Relaxed structures from a DFT study of C on Al's site next to Y on Al's site in Al2O3 (R-3c)

They can include metastable forms, forms that only their symmetry keeps from distorting, and reference structures, such as a clean host or a free molecule. Many lattices were held, and may come from another functional. Learned potentials proposed many of the starting structures, and made any amorphous part.

A supercell with the defect (74 Al, 1 C, 114 O and 1 Y atoms, net moment 1 μB), relaxed in HSE06:
190
Lattice="4.7596 10.9917 -4.3321 7.1393 -9.6178 -4.3321 -11.8989 -1.374 -4.3321" pbc="T T T"
Al -0.009 -0.034 -11.103
Al 0.004 -2.778 -10.608
Al -2.372 1.366 -10.585
Al 2.378 1.375 -10.599
O -0.687 -1.294 -9.857
O -0.912 -4.187 -9.819
O -3.115 -2.882 -9.782
O 1.663 -2.88 -9.755
O 1.499 -0.018 -9.762
O -0.705 1.284 -9.767
O 1.661 2.874 -9.754
O -0.905 4.165 -9.777
O -3.095 5.402 -9.75
O -3.125 -5.399 -9.745
O 4.035 -1.274 -9.745
O -3.299 0.028 -9.73
O 6.202 -0.003 -9.728
O 4.023 1.26 -9.749
O -3.102 2.855 -9.714
Al -4.773 -5.485 -8.9
Al -0.003 -5.506 -8.914
Al 2.404 -1.412 -8.904
Al 7.133 -1.378 -8.896
Al -4.81 2.746 -8.914
Al 4.761 2.744 -8.909
Al 0.015 2.784 -8.918
Al -2.359 6.889 -8.913
Al -2.342 -1.47 -8.787
Al -2.383 -4.182 -8.46
Al -4.842 -0.028 -8.499
Al 0.108 -0.043 -8.516
Al -4.757 -8.234 -8.403
Al 2.37 -4.135 -8.417
Al 4.753 -0.002 -8.412
Al 9.518 -0.004 -8.405
Al 2.401 4.121 -8.422
Al -2.375 4.162 -8.437
Al -4.745 8.237 -8.43
O -1.615 -2.804 -7.718
O -3.895 -1.314 -7.688
O -1.386 -0.373 -7.743
O -3.834 -9.625 -7.581
O -1.654 -8.364 -7.579
O -6.412 -8.346 -7.575
O 0.738 -6.774 -7.581
O -4.026 -6.739 -7.576
O -6.216 -5.468 -7.577
O -1.448 -5.538 -7.594
O 3.298 -5.491 -7.56
O 0.727 -4.254 -7.579
O -4.022 -4.2 -7.563
O 5.482 -4.226 -7.575
O 3.114 -2.657 -7.578
O -6.414 -2.625 -7.585
O 7.854 -2.639 -7.59
O 0.956 -1.419 -7.584
O 5.674 -1.379 -7.584
O 10.445 -1.391 -7.612
O -6.471 -0.122 -7.603
O 3.102 -0.121 -7.578
O 7.862 -0.107 -7.582
O -4.319 1.499 -7.628
O 0.728 1.488 -7.587
O 5.48 1.489 -7.601
O 10.243 1.494 -7.595
O 3.3 2.738 -7.586
O -6.293 2.797 -7.559
O 8.061 2.76 -7.586
O -1.348 2.905 -7.617
O -4.021 3.998 -7.567
O 0.786 4.044 -7.573
O 5.482 4.014 -7.592
O -6.394 5.611 -7.596
O -1.632 5.643 -7.599
O 3.124 5.603 -7.572
O -3.829 6.863 -7.588
O 0.943 6.889 -7.59
O -6.388 8.125 -7.622
O -1.669 8.144 -7.575
O -4.027 9.725 -7.587
Y -2.379 1.145 -6.958
Al -0.108 -2.761 -6.829
Al 9.511 -2.739 -6.75
Al -4.703 -2.632 -6.812
Al 7.139 1.388 -6.755
Al -7.119 -6.861 -6.739
Al -2.375 -6.872 -6.74
Al 2.38 -6.875 -6.736
Al 4.756 -2.743 -6.738
Al -7.151 1.373 -6.749
Al 2.363 1.366 -6.742
Al -4.753 5.49 -6.74
Al 0.013 5.502 -6.742
Al 4.768 5.48 -6.723
Al -2.397 9.619 -6.72
Al 0.003 -5.493 -6.267
Al -4.739 -5.449 -6.265
Al -7.14 -1.376 -6.273
Al 2.345 -1.388 -6.265
Al 7.14 -1.366 -6.256
Al -9.52 2.749 -6.258
Al 4.733 2.741 -6.276
Al -2.38 6.863 -6.259
Al 7.15 6.865 -6.261
Al 2.375 -9.627 -6.209
Al 4.755 -5.482 -6.243
Al -4.797 2.751 -6.241
Al 0.014 2.773 -6.248
Al 2.389 6.869 -6.221
O 6.357 0.118 -5.464
O 6.369 2.641 -5.464
O 4.027 -9.731 -5.397
O 1.652 -8.129 -5.414
O 6.415 -8.115 -5.39
O -0.917 -6.866 -5.414
O 3.834 -6.869 -5.414
O -3.089 -5.572 -5.417
O 1.649 -5.6 -5.411
O 6.405 -5.596 -5.396
O -0.732 -3.997 -5.404
O 4.017 -4.003 -5.408
O -5.405 -3.944 -5.402
O -8.051 -2.75 -5.424
O 1.37 -2.711 -5.402
O 6.207 -2.738 -5.412
O -10.242 -1.491 -5.417
O -5.466 -1.483 -5.41
O 4.002 -1.494 -5.418
O -7.87 0.1 -5.416
O 1.608 0.097 -5.412
O -5.674 1.342 -5.399
O -10.44 1.381 -5.401
O 3.806 1.365 -5.426
O -7.869 2.615 -5.41
O 1.651 2.637 -5.409
O -5.49 4.23 -5.407
O -0.736 4.244 -5.407
O 4.019 4.231 -5.423
O -3.297 5.484 -5.42
O 1.453 5.5 -5.413
O 6.217 5.498 -5.418
O -0.727 6.763 -5.427
O 4.04 6.75 -5.404
O 1.65 8.354 -5.402
O 6.416 8.354 -5.437
O 3.839 9.621 -5.406
O -3.109 -2.561 -5.33
O -1.011 -1.442 -5.313
O -0.874 1.411 -5.296
O -3.176 2.599 -5.312
O -3.03 -0.221 -5.244
C -2.377 -1.418 -5.058
Al 4.757 -8.237 -4.56
Al 2.367 -4.11 -4.579
Al -9.518 -0.004 -4.573
Al 4.722 -0.01 -4.588
Al -2.395 4.12 -4.563
Al 2.374 4.123 -4.57
Al 4.771 8.248 -4.575
Al -2.334 -4.155 -4.521
Al -4.813 -0.029 -4.494
Al 0.009 0.05 -4.492
Al 2.379 -6.859 -4.086
Al 0.015 -2.79 -4.052
Al 4.755 -2.737 -4.091
Al -7.151 1.372 -4.092
Al 2.377 1.38 -4.087
Al -0.011 5.495 -4.088
Al 4.731 5.513 -4.079
Al -4.798 -2.748 -4.042
Al -2.348 1.435 -4.011
O 3.096 -2.856 -3.261
O 0.701 -1.263 -3.257
O 3.277 -0.013 -3.259
O 3.077 5.381 -3.262
O 3.119 -5.381 -3.241
O 0.933 -4.14 -3.241
O -1.613 -2.892 -3.184
O -4.081 -1.292 -3.173
O -6.233 -0.002 -3.231
O -1.452 0.047 -3.172
O -4.024 1.229 -3.238
O 0.75 1.267 -3.203
O -1.643 2.892 -3.206
O 3.096 2.86 -3.247
O 0.912 4.121 -3.245
Al -2.38 -1.376 -2.379
Al 2.368 -1.375 -2.412
Al 0.011 2.764 -2.376
Al -0.003 0.014 -1.878
